step in which adsorbed Ru(CH2CHCHCH2) and adsorbed O react to give adsorbed Ru(CH2CHCHCH) and adsorbed OH on Ru(0001) | harmonic transition-state theory on rev-vdW-DF2 (remark: this method missed its lab check on barriers) | log10 of the forward rate constant in s⁻¹ (200 °C, per site at unit coverages) -1.6 | log10 of the forward rate constant in s⁻¹ (300 °C, per site at unit coverages) 1.0 | log10 of the forward rate constant in s⁻¹ (400 °C, per site at unit coverages) 2.9 | log10 of the backward rate constant in s⁻¹ (300 °C, per site at unit coverages) 4.3
SiH3I on the Ni/Si-terminated (111) surface of NiSi | rev-vdW-DF2 (remark: this method missed its lab check) | adsorption energy (negative if bound) -0.54 eV | formation energy (against SiH4(g), HI(g) and H2(g)) -1.19 eV
amorphous InGaZnO4 of low density (5.24 g/cm³), H atom (neighbours Zn at 1.76 Å (which has 4 O); nearest O at 2.49 and 2.56 Å) with the most spin in its sphere at interstitial H (charge 0; as H on metal; nearest metals Zn at 1.8 Å, In at 2.7 Å, In at 3.0 Å, Zn at 3.4 Å and Zn at 3.5 Å) | HSE06 on r²SCAN geometries (remark: a learned potential made the glass; this form is never the stable one in HSE06) | net s spin on the atom (in its PAW sphere) 0.305 electrons
(0001)-oriented α-quartz (SiO2) with 9.7 × 10¹⁴ geminal surface hydroxyls per cm², etch step (*O)2SiF2 + CF4(g) → (*O)SiF3 + *OCF3 (CF4 breaking the Si-O back bond), 1.44 nm² cell | r²SCAN+rVV10 (remark: this method missed its lab check on barriers; a lower path may exist) | activation barrier (from the adsorbed state) 4.18 eV | transition-state energy (relative to the separated reactants) 3.97 eV | reverse barrier 2.32 eV | overall barrier (largest rise from any state to a later one) 4.18 eV
surface step RuCl4* + H* ⟶ RuCl3* + HCl* on RuAl(100) terminated by Al | harmonic transition-state theory on r²SCAN+rVV10//rev-vdW-DF2 (remark: the same calculation in rev-vdW-DF2 missed its lab check on barriers; only an estimate, as no saddle converged) | log10 of the forward rate constant in s⁻¹ (200 °C, per site at unit coverages) -14.6 | log10 of the forward rate constant in s⁻¹ (300 °C, per site at unit coverages) -9.4 | log10 of the forward rate constant in s⁻¹ (400 °C, per site at unit coverages) -5.7
fragmentation of gaseous YI3⁺ to YI2⁺ and a neutral I atom | ωB97M-V//ωB97X-D3(BJ) (remark: not checked against measurements) | dissociation energy at 0 K 1.26 eV
gas-phase reaction GaH2(hmds) → GaH + SiMe3(NHSiMe3), hmds: bis(trimethylsilyl)amido | ωB97M-V//PBE0-D3(BJ) (remark: not checked against measurements) | activation enthalpy at 298 K (one step) 244.0 kJ/mol | Gibbs energy of activation at 298 K and 1 bar (one step) 243 kJ/mol | Gibbs energy of activation at 500 K and 1 bar (one step) 243 kJ/mol | Gibbs energy of activation at 700 K and 1 bar (one step) 245 kJ/mol
isolated N⁰–Cl⁰ atom pair, lowest electronic state found, relative to the separate atoms | scalar-relativistic Hartree-Fock (remark: not checked against measurements) | interaction energy (1.4 Å apart) 0.396 eV
tetragonal (P42/nmc) HfO2 with Lu on 12.5% of the cation sites and Nb on 12.5% of the cation sites, stress-free, one quasi-random Hf24Lu4Nb4O64 cell | r²SCAN+rVV10 | density 9.951 g/cm³ | effective polar phonon frequency 218 cm-1
Ti on S's site in free-standing monolayer 1T-SnS2 | dielectric-dependent range-separated hybrid r²SCAN (remark: the same atoms are lower as another defect; such values missed their lab check) | transition level above valence band (+1/0) 2.39 eV | transition level below conduction band (+1/0) 1.20 eV | transition level relative to the vacuum level (+1/0) -5.64 eV | transition level above valence band (0/-1) 2.59 eV | transition level below conduction band (0/-1) 0.99 eV | transition level relative to the vacuum level (0/-1) -5.43 eV
fluorine-terminated m-HfO2(001) with a bridging F density of 7.6 nm⁻², surface O atom (bonded to 4 Hf; 2.5 Å below the surface's top heavy atom; one of 8 alike) | r²SCAN ΔSCF on r²SCAN+rVV10 geometries (remark: its lab check passed, but had no case like this; one of several forms of this termination; the surface is metastable, as it has a lower form) | core-level O 1s binding energy (from the vacuum level, calibrated to one measured line) 536.84 eV | core-level O 1s binding-energy shift (relative to the substrate's own line) 0.40 eV | initial-state part of the O 1s shift (relative to the substrate's own line) 0.24 eV | final-state (screening) part of the O 1s shift (relative to the substrate's own line) 0.16 eV
clean InN (11-20), reaction Ga (adatom) + In (top layer) → Ga (top layer) + In (adatom) (incorporation of an adatom), 1.40 nm² cell | RPBE//r²SCAN+rVV10 (remark: not checked against measurements; includes a rearrangement of the surface) | incorporation energy (negative if favourable) -1.17 eV
Si3N4 (trisilicon tetranitride), recoiling N atom, β-Si3N4 structure, on a threefold axis, bonded to 3 Si, 182-atom cell at 0 K, kicked about 3° off [0001], 87° from pointing at a bonded neighbour, on a line that passes 0.1 Å from the N atom 2.9 Å ahead, one trajectory after a recoil of 17.2 eV | r2SCAN (remark: not checked against measurements) | energy stored in the relaxed damage 10.86 eV
bare Cu(111), reaction HfCp(NMe2)3 → C11H22HfN3* + H* (by C-H scission; HfCp(NMe2)3 = (cyclopentadienyl)tris(dimethylamido)hafnium) at a full inhibitor layer of ethanol (bound by EtOH → C2H5O* + ½ H2; 4.7 per nm²), less one molecule per cell,, 1.48 nm² cell | r²SCAN+rVV10 (remark: the inhibitors move aside, over an unknown barrier) | reacting C-H distance at the transition state 2.15 Å | reacting H-Cu distance at the transition state 1.70 Å | reacting C-Cu distance at the transition state 2.52 Å
cobalt-doped HfO2, antipolar orthorhombic phase (Pbca), 3.12% of cation sites doped, 1.56% of oxygen sites vacant as compensation, stress-free, one quasi-random Hf31CoO63 cell | HSE06 on r²SCAN+rVV10 geometries (remark: not checked against measurements) | energy relative to the polar Pca21 phase -10.4 meV per formula unit
gas-phase ion-pair dissociation e⁻ + CF3OCHF2 → CF3OCF2⁺ + H⁻ + e⁻, parent molecule: difluoromethyl trifluoromethyl ether | r²SCAN-D4//ωB97X-D3(BJ) (remark: not checked against measurements) | thermochemical threshold energy at 0 K 11.65 eV
reaction Mo((CH3)3CN)2(N(CH3)2)2* → Mo((CH3)3CN)2(CH3NCH2)(N(CH3)2)* + H* on Mo(110) precovered with 1.7 N(CH3)2 per nm², 1.75 nm² cell | harmonic transition-state theory on r²SCAN+rVV10//rev-vdW-DF2 (remark: the same calculation in rev-vdW-DF2 missed its lab check on clean surfaces' barriers; may be too fast, as any rise to the separated fragments isn't counted) | log10 of the forward rate constant in s⁻¹ (200 °C) 9.3 | log10 of the forward rate constant in s⁻¹ (300 °C) 9.9 | log10 of the forward rate constant in s⁻¹ (400 °C) 10.3 | log10 of the reaction probability per collision from the gas (300 °C, if the layer doesn't block it) 0.0
an adlayer of NH3 on Si-terminated NbSi2(10-12), 1.53 nm² cell | optB88-vdW//rev-vdW-DF2 (remark: not checked against measurements; the surface itself rearranges) | mean adsorption energy per adsorbate (negative if bound) (2.6 per nm²) -0.72 eV | mean adsorption energy per adsorbate (negative if bound) (3.9 per nm²) -0.60 eV
wurtzite gallium mononitride, tungsten at an interstitial site (W_{i}), in its lowest form at each charge | DD-r²SCAN (remark: not checked against measurements) | lowest principal value of the elastic dipole (positive if it expands the crystal) (charge +2, Fermi level at the valence band top) 22.1 eV | middle principal value of the elastic dipole (positive if it expands the crystal) (charge +2, Fermi level at the valence band top) 27.3 eV | highest principal value of the elastic dipole (positive if it expands the crystal) (charge +2, Fermi level at the valence band top) 39.0 eV
3C-SiC (space group F-43m), Ar migration by the interstitial mechanism, path: the lowest for long-range travel, charge 0 | r2SCAN (remark: not checked against measurements) | migration barrier 1.67 eV | migration volume (positive if pressure raises the barrier) 3.1 Å³ | slope of the migration barrier with tensile biaxial strain in the (001) plane (minimum over orientations) -83 meV/% | slope of the migration barrier with tensile biaxial strain in the (001) plane (maximum over orientations) -29 meV/% | slope of the migration barrier with tensile strain under uniaxial stress along [110] (minimum over orientations) -178 meV/% | slope of the migration barrier with tensile strain under uniaxial stress along [110] (maximum over orientations) 90 meV/%
CaSi (calcium monosilicide) (space group Cmcm, No. 63), silicon self-interstitial (Si_{i}) | RPBE (remark: not checked against measurements) | effective formation energy (stoichiometric crystal at 300 °C) 2.35 eV
a free-standing (111) film of 6 cation layers cut from cubic (fluorite, Fm-3m) CeO2, bare | r²SCAN+rVV10 (remark: not checked against measurements) | mean bond length of O bound to 3 cations (at the surface) 2.34 Å | mean Bader charge of O bound to 3 cations (at the surface) -1.19 e | mean bond length of O bound to 4 cations (at the surface) 2.34 Å | mean Bader charge of O bound to 4 cations (at the surface) -1.18 e
single Ir adatom on Ir(111) with 25% of the surface-layer atoms replaced by Ta | transition-state theory on PBEsol with r²SCAN+rVV10's prefactor (remark: not checked against measurements; the added element's arrangement is assumed) | rate per path of hopping in the easiest direction (25 °C) 64 s⁻¹ | rate per path of hopping in the easiest direction (100 °C) 8800 s⁻¹ | rate per path of hopping in the easiest direction (250 °C) 2.4e+06 s⁻¹ | rate per path of hopping in the easiest direction (400 °C) 5.3e+07 s⁻¹
TiO2 in the anatase structure with 1 interstitial Sc accompanying 3 Sc-for-Ti substitution per 16 formula units, lowest arrangement found, stress-free, space group P1, the ideal anatase cell's axes a ≤ b | PBEsol (remark: not checked against measurements; the cell is polar, so this may be a frozen ferroelectric's response; includes local shifts around the defects) | ionic polarization from formal charges 5.8 μC/cm²
TaNBr/ε-TaN(10-11) (N-terminated surface) | rev-vdW-DF2 (remark: this method missed its lab check) | formation energy (against Ta(s), HBr(g), NH3(g) and H2(g)) -3.08 eV
hydrogenated a-SiCN containing 39 atom % H (Si36N22C28H54 supercell), reaction Si-C + NH3 → Si-NH2 + H-C of one molecule with one Si-C bond, at one 1.85 Å bond picked as typical, with the attacked Si bonded to 1 N and 3 C, and the leaving C to 1 H and 3 Si at angles of 104°, 111° and 116° to the bond | PBE0-D3(BJ) on r²SCAN+rVV10 geometries (remark: not checked against measurements; the glass is a bond-switching model) | energy of the molecule beside the bond before it reacts (relative to the free gas and the empty glass) -0.38 eV
amorphous WO3 with 4.1 OH/nm² (model of the native oxide on W), reaction O-[C4H13NSi]* + HfCl4 → O-HfCl3* + [C4H13NSi]Cl at a full inhibitor layer of bis(dimethylamino)dimethylsilane (bound by SiMe2(NMe2)2 + 2 H* → SiC4H13N* + C2H7N; 2.0 per nm²), less one molecule per cell,, 1.46 nm² cell | r²SCAN+rVV10 (remark: not checked against measurements; one patch of a glass that a learned potential made; the product isn't quite the equation's) | transition-state energy (relative to the separated reactants) 1.15 eV | activation barrier (from the adsorbed state) 3.21 eV | reaction energy (from the separated reactants to the adsorbed products) -0.59 eV
gaseous BMeCl2, name: dichloro(methyl)borane | ωB97X-D3(BJ) | B-C distance 1.557 Å | B-Cl distance (center to ligand) 1.753 Å | C-B-Cl angle 121 degrees | Cl-B-Cl angle 117 degrees
monoclinic (P21/c) ZrO2 with Gd on 6.25% of the cation sites and Nb on 6.25% of the cation sites, stress-free, one quasi-random Zr28Gd2Nb2O64 cell | LDA (remark: not checked against measurements) | energy relative to the polar Pca21 phase -30.7 meV per formula unit
a-In2O3, O atom (bonded to 4 In; 3.70 Å from the defect) at interstitial H (charge +1; as a hydroxyl; nearest metals In at 2.6 Å, In at 2.6 Å, In at 2.9 Å, In at 3.0 Å and In at 3.2 Å) | r2SCAN (remark: not checked against measurements; a learned potential made the glass; without the cell's charged background, about 0.2 eV higher per unit of positive charge; with the core hole its sign may differ) | initial-state O 1s binding-energy shift (relative to its element's mean in the defect-free film) 0.40 eV | initial-state O 1s binding-energy shift (relative to the same atom without the defect) 0.15 eV
bare Pt(111), MoO2Cl2 adsorbed on a full inhibitor layer of aniline (bound by aniline → aniline*; 1.8 per nm²), less one molecule per cell,, 1.67 nm² cell, gas at 10 Pa | transition-state theory on optB88-vdW//r²SCAN+rVV10 (remark: not checked against measurements; with estimated vibrations) | log10 of the equilibrium fractional coverage by the intact molecule, ignoring reactions (400 °C) -0.8
fluorinated (10-10)-oriented wurtzite ZnO, fluorine areal density 11.9×10¹⁴ cm⁻², reaction Zn(NH3)* + 2 F* → Zn vacancy + ZnF2(NH3)(g) at a top Zn atom (originally bonded to 4 F and 1 O), 1.34 nm² cell | RPBE//r²SCAN+rVV10 (remark: not checked against measurements; the surface is metastable, as it has a lower form) | desorption energy of the etch product 1.16 eV